At the r2SCAN+rVV10 level, a K_{W} center in 2H-WS2 (remark: this charge state isn't settled) shows a distance between K and its nearest neighbor S in the -1 charge state of 2.61 Å and a potassium displacement from the lattice site in the -1 charge state of 0.27 Å. According to r2SCAN+rVV10, a K_{Mo} center in 2H-MoS2 (space group P63/mmc, no. 194) has a distance between K and its nearest neighbor S in the 0 charge state of 2.59 Å, a potassium displacement from the lattice site in the 0 charge state of 0.60 Å, a distance between K and its nearest neighbor S in the -2 charge state of 2.66 Å, a potassium displacement from the lattice site in the -2 charge state of 0.04 Å, a distance between K and its nearest neighbor S in the -3 charge state of 2.66 Å and a potassium displacement from the lattice site in the -3 charge state of 0.02 Å.